Computed values

PBE gives tetragonal OsTaY (space group P4/nmm) a density of 11.40 g/cm³, a cohesive energy of 7.14 eV/atom and a states at Fermi level of 1.22 per eV per atom.
HSE06 predicts that KMnTe2 (space group I-4m2) has a density of 4.16 g/cm³.
r²SCAN+rVV10 gives monoclinic Pb₂IO₃F₃ (space group C2/m) a density of 6.86 g/cm³ and a cohesive energy of 3.67 eV/atom.
r²SCAN gives MgRu4Sn3 (space group R-3m) a density of 10.21 g/cm³, an energy above competing phases of -14 meV/atom, a cohesive energy of 4.75 eV/atom and a states at Fermi level of 0.30 per eV per atom.
r²SCAN+rVV10 gives tetragonal RbF (space group I4₁md) a density of 4.08 g/cm³, an energy above competing phases of 51 meV/atom and a cohesive energy of 3.72 eV/atom. In the lab, RbF (Fm-3m) shows a cohesive energy of 171 kcal/mol. In the lab, RbF (rock salt, Fm-3m) shows a density of 3.843 g/cm³ (polycrystal).
r²SCAN gives GdPd6Bi (space group P4/mmm) a density of 12.05 g/cm³, an energy above competing phases of 4 meV/atom, a cohesive energy of 4.40 eV/atom and a states at Fermi level of 0.24 per eV per atom.
r²SCAN+U+rVV10 gives monoclinic CrCo₂Cl₆ (space group C2/m) a density of 3.29 g/cm³.
r²SCAN predicts that orthorhombic FeCrCeB₆ (space group Imm2) has a density of 6.32 g/cm³, an energy above competing phases of 9 meV/atom, a cohesive energy of 6.00 eV/atom and a states at Fermi level of 0.44 per eV per atom.